First-principles data

GGA-PBEsol predicts that the fcc Cu Σ19(331)[11̄0] STGB containing a solute Ag atom (one solute atom per 1.11 nm²) (remark: the same calculation in r2SCAN missed its lab check) has a segregation energy from a substitutional site in bulk Cu (negative if bound) (most stable site) of -0.31 eV.